Computed values

Crystal  Case  Method  Remark  Mean electron mass [m_e]
Cd3ZnI8  sheet  RPBE  doubtful  0.44